Computed values

## BaAg₂GeSe₄ in I222, No. 23, Sr_Ag defect
r²SCAN+rVV10 with HSE06 band edges results
remark: further charges may be stable
(+/-) transition level above the valence band: 0.78 eV
(+/-) transition level below the conduction band: 0.14 eV